formula  space group  system  method  remark  result
α-cristobalite SiO2(101) with 4.9 single silanols per nm², after adsorbing 1.2 HF per nm²  -  1.63 nm² cell  r²SCAN+rVV10  -  ΔE_vac vs. the unmodified surface (referenced to the potential deep in the slab) 0.31 eV
Σ25 (430)[001] symmetric tilt grain boundary in fluorite NiSi2  -  -  r2SCAN meta-GGA  -  shortest Ni–Ni interatomic distance 2.84 angstrom; smallest distance between an nickel atom and any silicon atom 2.20 angstrom; shortest Si–Si interatomic distance 2.27 angstrom
CH3CCH + O → CH3CC + OH reaction with all species adsorbed on Mo(321)  -  -  rev-vdW-DF2  this method missed its lab check  activation barrier from reactants adsorbed at infinite separation 1.42 eV
tetragonal CuAl2  I4/mcm, #140  one I atom captured by the Al monovacancy, I with 4 Cu and 11 Al neighbors, including Al vacancy formation, chemical potentials from gaseous I2 for I and the pure element for Al  RPBE on rescaled r²SCAN geometries  not checked against measurements  solution energy E_sol excluding zero-point energy 2.51 eV; ΔE_sol (with r2SCAN ZPE correction) 2.52 eV
regular Si-O bond near the interface of HfO2/SiO2 on Si0.75Ge0.25(001) strained to Si  -  0.5 Å into the amorphous SiO2 from interface 1, the upper (001) face of Si0.75Ge0.25 against SiO2, total charge 0, reaction: Si-O + H2 → Si-H + H-O  RPBE  one path at one site in one model; may include a change elsewhere in the stack; the reactants have a lower arrangement; not checked against measurements  initial-state energy relative to the isolated neutral site and gas-phase H2 0.34 eV
atomic N adsorbed on bare wurtzite ZnO(10-10)  -  coverage 0.75 per nm²  HSE06-D3//r²SCAN+rVV10  not checked against measurements; a bond of the surface opens  adsorption energy (negative if bound) -1.83 eV; E_ads (vs. ½ N2) 3.08 eV
hexagonal MoP  -  -  PBEsol + Boltzmann transport  the same calculation in r2SCAN missed its lab check  a-axis phonon-limited resistivity at 673 K 28.5 micro-ohm cm; phonon-limited electrical resistivity along c at 673 K 21.5 micro-ohm cm; average electrical resistivity over crystal directions at 673 K, phonon scattering only 25.7 micro-ohm cm
gaseous Nb(NtBu)F⁻  -  quartet, anion of: (tert-butylimido)fluoroniobium  B2GP-PLYP-D3(BJ)//ωB97X-D3(BJ)  the doublet is spin-contaminated, so the true gap may differ much; a ground state's spin is unsure  relative electronic energy of the doublet state (quartet = 0) 0.11 eV
amorphous InGaZnO4  -  reaction Zn-O + H2O → Zn-OH + H-O of one molecule with one Zn-O bond, at one 1.97 Å bond picked for a low transition state, with the attacked Zn bonded to 4 O, and the leaving O to 2 Zn and 2 In at angles of 84°, 113° and 166° to the bond  r²SCAN+rVV10  not checked against measurements; a learned potential made the glass; other bonds change too; the search is unsure in glasses with a metal  insertion energy of the intact molecule from the gas phase to a site beside the bond in the empty glass -0.43 eV
gas-phase reaction Al(C2H5)2(acac) → Al(C2H5)(acac) + C2H5  -  acac: acetylacetonate  rev-vdW-DF2//PBE0-D3(BJ)  not checked against measurements  reaction enthalpy ΔrH at T = 298 K 296.4 kJ mol⁻¹
reaction Rh(hfac)(CO)2(g) + 2 NH3(g) → Rh(s) + CF3CHO(g) + 2 HCN(g) + 3 CO(g) + 1/2 H2(g) + 3 HF(g)  -  hfac: hexafluoroacetylacetonate  ωB97M-V with measured sublimation enthalpies  this method missed its lab check  ΔH(298 K) of reaction 3.20 eV
unimolecular decomposition of CuCl(PH3)(g) to Cu(PH3)(g) and Cl(g)  -  -  B2GP-PLYP-D3(BJ)//ωB97X-D3(BJ)  not checked against measurements  bond dissociation energy (BDE) at 0 K 5.03 eV
RuO4/Si(100)-(2×1)-Cl (one Cl bonded to each dimer atom)  -  coverage 0.85 × 10¹⁴ cm⁻², molecular state  RPA+rSE@PBEsol//r²SCAN+rVV10  not checked against measurements; at best metastable, as a reacted form is lower in r2SCAN+rVV10; a bond of the surface opens  adsorption energy (negative if bound) -2.36 eV
rhombohedral perovskite LaAlO3  -  point defect V_O, most stable geometry for each charge state  HSE06 hybrid DFT  rough, as the host's stress is far from linear; not checked against measurements  pressure coefficient of the (+2/+1) charge transition level with respect to the valence band edge -6 meV/GPa; pressure coefficient of the (+2/+1) transition level relative to the conduction band, as depth below the CBM -3 meV/GPa
a free-standing (001) film of 6 cation layers cut from polar orthorhombic (Pca21) Hf0.5Zr0.5O2  -  polar axis c, Hf and Zr in alternate planes, 1×2 cell, with 2 × (OH⁻ added on the positive face and H⁺ added on the negative face), doped with 1 Ge for Hf per 53 Å² cell, dopants in the middle layers  r²SCAN+rVV10  not checked against measurements; sensitive to the arrangement of H; the k-mesh can miss a band edge  ionization energy at the positive polar face 6.93 eV; ionization energy of the negative polar surface 5.49 eV; electron affinity χ of the positively poled surface 3.16 eV; electron affinity (EA) on the face with negative polarisation charge 1.72 eV; theoretical Eg (counting any surface states) 3.77 eV
otherwise H-covered 4H-SiC(000-1) with bilayer steps  -  reaction SiCl2(g) + CH3* → CH2(SiHCl2)* (insertion in a surface bond) at a surface Si atom at a step's edge, a neighbouring Si bears H, 2.62 nm² cell  r²SCAN+rVV10  -  Si-C bond length of the newly formed bond in the product 1.84 angstrom; Si-H bond length of the newly formed bond in the product 1.47 angstrom
loss of one H atom from adsorbed CH2CHCH2 to the Ir(111) surface, leaving CH2CHCH* and H*  -  -  optB88-vdW//rev-vdW-DF2  not checked against measurements  reaction energy with each species adsorbed separately -0.02 eV
molybdenite (MoS2)  P63/mmc, #194  point defect Rh_Mo  G₀W₀@r²SCAN + r²SCAN+rVV10 relaxation energies  less sure for a partly filled d or f shell; not converged with the cell's size; not checked against measurements  ε(+/0) − Ev 0.25 eV; ε(0/-) − Ev 0.75 eV
perovskite CaTiO3 with 1 Ga and 1 Nb both substituting for Ti per 8 formula units  -  stress-free P1 cell, most stable ordering found, pseudocubic frame with a ≤ b ≤ c  PBEsol on r²SCAN+rVV10 geometries  not checked against measurements  a-axis Born effective charge averaged over the O atoms -2.97 e; mean Born charge of oxygen in the b direction -2.98 e; site-averaged BEC of O along c -2.96 e
α-Al2O3(0001) (hydroxylated, bridging OH: 15.3 nm⁻²)  -  band of the bend of OH bonded to two Al (the 4th highest in wavenumber of 4 such; 3 modes per cell) at the reacting site after the step O-H* + Hf(MeCp)2Me(OMe) → O-Hf(MeCp)2(OMe)* + CH4, 1.4 nm² surface cell  DFT (PBEsol)  not checked against measurements; the product may have lower forms; less sure, as it couples to atoms that were held; rough, from few k-points  IIR per cell (in-plane, x + y) 270 km/mol
clean TiN(100)  -  reaction [C2H3O2]* + Ru(tmm)(CO)3 → [C2H3O2]Ru(tmm)(CO)2* + CO (Ru(tmm)(CO)3 = tricarbonyl(trimethylenemethane)ruthenium) at a full inhibitor layer of acetic acid (bound by AcOH → C2H3O2* + ½ H2; 5.6 per nm²), less one molecule per cell,, surface cell area 1.78 nm²  optB88-vdW//r²SCAN+rVV10  not checked against measurements; from a constrained structure, not a true saddle; other bonds change too; the true top may be higher  transition-state energy relative to the separated reactants 0.89 eV; ΔE‡ (from the adsorbed state) 2.04 eV
hydroxylated monoclinic HfO2(-111) with 2.3×10¹⁴ cm⁻² terminal and 2.3×10¹⁴ cm⁻² bridging OH groups  -  reaction O-Hf(MeCp)2(OMe)* + H2O → O-Hf(MeCp)2(OH)* + MeOH (co-reactant's ligand exchange; following O-H* + Hf(MeCp)2Me(OMe) → O-Hf(MeCp)2(OMe)* + CH4; the grafted Hf is bonded to one O of the surface), 1.31 nm² supercell  HSE06-D3(BJ)//r²SCAN+rVV10  not checked against measurements  adsorption energy of the reactant before it reacts (negative values mean binding) -1.17 eV; reaction energy ΔE, separated reactants → separated products 0.00 eV; best-site reaction energy including product desorption, from separated reactants to separated products (best of the sites found) -0.21 eV; energy of reaction from isolated reactants to adsorbed products, before any product desorbs -0.57 eV; desorption energy of the gaseous product 0.57 eV
Hf(0001)/w-Al0.67Sc0.33N(0001)/Hf(0001) junction in short circuit  -  monodomain ordered-alloy slab of 8 cation planes, minority cations forming zigzag chains, hcp Hf strained to be commensurate with the slab  PBEsol on r²SCAN+rVV10 geometries  not checked against measurements; an interface reacted; a band edge is near the Fermi level in r2SCAN+rVV10, so carriers may spill into the film  electric field in the film perpendicular to the interfaces (positive in the polarisation direction) 3.8 MV/cm
an O vacancy near the interface of amorphous HfO2 on amorphous SiO2  -  1.5 Å into the amorphous SiO2 from interface 1, total charge 0, reaction: the O vacancy + H2 → 2 H on its cations  HSE06 hybrid DFT  one path at one site in one model; the H2 is bound to the site; not checked against measurements  energy barrier from the initial state to the transition state 0.15 eV; activation energy of the reverse reaction 0.81 eV; reaction energy -0.66 eV
tetragonal Pd5HgSe  P4/mmm, #123  r2SCAN-optimized geometry  r2SCAN meta-GGA  -  specific Sharvin conductance, (001) plane 0.267 ×10¹⁵ S/m²; specific Sharvin conductance, (100) plane 0.275 ×10¹⁵ S/m²; specific Sharvin conductance, (110) plane 0.285 ×10¹⁵ S/m²; specific Sharvin conductance, (101) plane 0.287 ×10¹⁵ S/m²; specific Sharvin conductance, (111) plane 0.285 ×10¹⁵ S/m²
polar orthorhombic (Pca21) ZrO2 with Ce on 6.25% of the cation sites  -  (111) film at -3% biaxial strain, one quasi-random Zr30Ce2O64 cell, single domain, axis 1 the long one and 3 along the polarization as counted from fluorite  DFT-LDA  not checked against measurements  elastic stiffness C11 438 GPa; elastic stiffness C22 405 GPa; elastic stiffness C33 356 GPa; elastic stiffness C23 140 GPa; elastic stiffness C13 163 GPa; elastic stiffness C12 201 GPa
ZrO2 (polar orthorhombic, No. 29) doped with La and Ta on 3.12% and 3.12% of the cation sites respectively  -  zero stress, one Zr30LaTaO64 SQS supercell, coherent switching, oxygen moving across the cation planes, Pbcm pathway  HSE06 on r²SCAN+rVV10 geometries  not checked against measurements  energy barrier to polarisation reversal, ΔEb 159.4 meV per formula unit
β-Si3N4  P63/m  interstitial Ag, in its lowest form at each charge  HSE06 hybrid DFT  the supercell may bias an open shell's anisotropy; not checked against measurements  strain derivative of the formation energy in charge state 0 under tensile biaxial strain in the (001) plane -181 meV/%; formation energy change per unit tensile strain under [100] uniaxial stress, defect charge 0 -52 meV/%
GaN(10-10) with each topmost Ga capped by one OH and each topmost N by one H  -  etch step *Ga + *OH + HCl(g) + H2O(g) → *Ga-Cl + H2O(g) + H2O(g) (HCl turning OH into H2O, with H2O as the proton's relay), cell area 0.99 nm²  RPBE//r²SCAN+rVV10  not checked against measurements  total adsorption energy of the two co-adsorbed reactants (negative for exothermic adsorption) -0.23 eV; overall reaction energy (isolated reactants to isolated products) -0.46 eV; ΔE_rxn from isolated reactants to adsorbed products (before desorption) -0.65 eV; desorption energy E_des of both gas-phase products 0.19 eV
adsorbed iridium cluster of 4 atoms on clean ZrN(100)  -  lowest-lying isomer found, unreacted with the support  DFT (PBEsol)  the same calculation in r2SCAN+rVV10 missed its lab check  Eb = [n E_adatom/slab − E_cluster/slab − (n − 1) E_slab]/n 0.85 eV; adatom detachment energy (one atom, final state an isolated adatom) 1.55 eV; formation energy per metal atom (reference: bulk metal) 1.34 eV; Eb/n relative to isolated gas-phase atoms (positive = bound) 7.04 eV; reaction energy for dissociation into adsorbed fragments of 2 and 2 atoms 1.52 eV
polar orthorhombic (Pca21) HfO2 with Sn on 6.25% of the cation sites and uncompensated vacancies on 1.56% of the O sites  -  stress-free, one quasi-random Hf30Sn2O63 cell, single domain, axis 1 the long one and 3 along the polarization as counted from fluorite  DFT-LDA  not checked against measurements  piezoelectric strain coefficient d33 -2.3 pm/V; piezoelectric strain coefficient d31 -2.2 pm/V; piezoelectric strain coefficient d32 -2.2 pm/V; piezoelectric strain coefficient d15 -2.2 pm/V; piezoelectric strain coefficient d24 7.4 pm/V; effective piezoelectric coefficient d33,f of a clamped film along c -3.73 pm/V
gaseous Mn(MeCp)(CO)2  -  name: dicarbonyl(methylcyclopentadienyl)manganese  ωB97M-V//ωB97X-D3(BJ)  not checked against measurements; a ground state's spin is unsure  IP_vert 6.77 eV; adiabatic electron affinity (EA_a) 1.17 eV